First-principles data

KNaYScTe₄ [P2/m] by r2SCAN+D3(BJ) -> volume 31.9 Å³/atom
MgPd5 [Cmmm], at 3 GPa by EAM (force field) -> volume 15.3 Å³/atom